First-principles data

With hybrid DFT (HSE06), we obtain for sodium lithium molybdenum oxide (NaLi2MoO4) (No. 112) a maximum local spin moment of 0.738 Bohr magnetons and a median of the energy distribution of optical transitions of 9.039 eV.